Computed values

r2SCAN meta-GGA predicts that ScTa₄C₅ (space group R-3m, no. 166) has a calculated band-gap energy of 0.0 eV.
r2SCAN meta-GGA gives AgInSiS₄ (space group I-4, no. 82) a splitting between the lowest and next conduction bands at the conduction band minimum of 1.58 eV, a smallest energy separation to the next band among states near the valence band maximum of 0.29 eV, a hole effective mass in the lightest direction of 0.99 m0, a maximum eigenvalue of the hole effective-mass tensor of 1.63 m0, an absolute VBM offset between spin channels of 0.00 eV and a vertical energy spacing from the valence band edge to the next band below of 0.37 eV.
r2SCAN meta-GGA predicts that the (110) surface of Ca₈La (space group I4/mmm, no. 139) has a surface energy σ of 0.5 J m⁻².
r2SCAN+U ΔSCF, scaled to measurement predicts that Ca₃Ga₂Si₃O₁₂ (space group Ia-3d, no. 230) has a predicted lowest Ce³⁺ 4f → 5d excitation energy of 2.77 eV.
HSE06 hybrid DFT predicts that Li₄CaP₂ (space group R-3m, no. 166) has a calculated band-gap energy of 1.7 eV.
a learned potential, on slabs that it relaxed and DFT didn't gives BaNi₂In₉ (space group P6/mmm, no. 191) (face: (0 0 1)) a weighted surface energy ⟨γ⟩ from the Wulff construction (slabs optimised with an ML potential, not with DFT) of 0.69 J m⁻², a Wulff area fraction of the main facet family from slabs relaxed with a machine-learning potential but not with DFT of 42 %, an equilibrium crystal shape (ECS) flatness (slabs relaxed by ML potential, not DFT) of 1, a Wulff shape elongation (MLIP-relaxed slabs, no DFT relaxation) of 1, a Wulff particle sphericity Ψ (surface slabs relaxed by a machine-learning force field, not DFT) of 0.96 and a Wulff area fraction of {001} from slabs relaxed with a machine-learned potential and not with DFT of 8.1 %.
r2SCAN+U predicts that Bi₂CoTcO₆ (space group C2/c, no. 15) has a magnetic moment of 0.0 μB per atom.
r2SCAN meta-GGA gives Cu2GeSeS2 (space group Imm2) a cell volume per atom of 19 A^3/atom.
r2SCAN+rVV10 predicts that MoTe (space group P6₃/m, no. 176) has an elastic shear modulus of 11 GPa and a Young's modulus of elasticity of 30 GPa.
an optimally tuned hybrid (PBE-based) gives β-NaFeO2-type cadmium germanium nitride a tuned fraction of short-range exact exchange of 19.7 % and a spread Ω of the Wannier function used in the optimal tuning of 1.60 Å².
r2SCAN meta-GGA predicts that Zr2Fe3Al (space group P63/mmc) has an elastic shear modulus of 81 GPa and a Young's modulus of elasticity of 201 GPa.
an optimally tuned hybrid with spin-orbit coupling predicts that AgZn₃InS₅ (space group P1, no. 1) has a calculated band-gap energy of 2.9 eV.
HSE06+D3 gives InSbSe₃ (space group Pnma, no. 62) a cell volume per atom of 26 A^3/atom.
HSE06 hybrid DFT predicts that Na3AgO2 (space group Ibam) has a calculated Eg^dir of 2.48 eV, a calculated band-gap energy (incl. SOC) of 2.26 eV, a mass density of 3.95 g/cm³ and an energy above the lowest-energy combination of other phases of -19 meV per atom.
r2SCAN meta-GGA predicts that ScWB₃ (space group Cmcm, no. 63) has a mass density of 8.74 g/cm³, an energy above the lowest-energy combination of other phases of 38 meV per atom, a cohesive energy of 6.83 eV atom⁻¹ and a total density of states (TDOS) at EF of 0.16 per eV per atom.
r2SCAN meta-GGA gives Hf3GeO8 (space group I-42m) (gap: HSE06, wavelength: 589, thickness: 500) a calculated Kane energy at the minimum direct band gap of 0.33 eV.
r2SCAN meta-GGA predicts that the (010) surface of La7LuTa8O8N16 (space group Cm) (remark: perhaps lowered by a distortion) has a surface energy σ of 1.4 J m⁻².
r2SCAN meta-GGA gives Ca₂Pd₂Ga (space group C2/c, no. 15) a cell volume per atom of 21 A^3/atom.
r2SCAN meta-GGA gives the (110) surface of Ni₅InAl₄ (space group P4/mmm, no. 123) (remark: on (110), nearest to Ni) a r2SCAN activation energy for H₂ dissociation from the gas phase of 0.18 eV.
Measurements on CsCdAuS2 (orthorhombic) find a band gap of 3.06 eV. HSE06 hybrid DFT gives CsCdAuS2 (space group Cmme) a calculated Eg^dir of 3.42 eV and a calculated band-gap energy (incl. SOC) of 3.05 eV.
DFT (PBEsol) predicts that Sc₃Se₂S (space group Immm, no. 71) has a mass density of 4.78 g/cm³, an energy above the lowest-energy combination of other phases of 54 meV per atom and a total density of states (TDOS) at EF of 0.52 per eV per atom.
r2SCAN meta-GGA predicts that CuZn₂AlSe₄ (space group I-4, no. 82) has a bulk modulus B0 of 69 GPa.
HSE06 hybrid DFT predicts that BaIr₂O₆ (space group P-31m, no. 162) has a calculated band-gap energy of 1.4 eV.
r2SCAN meta-GGA predicts that the (001) surface of TaSiAs (space group P4/nmm, no. 129) has a DFT-r2SCAN adsorption energy of atomic hydrogen of -0.09 eV, a DFT-r2SCAN adsorption energy of atomic nitrogen of 1.07 eV and a r2SCAN adsorption energy of H relative to that of N of -1.17 eV.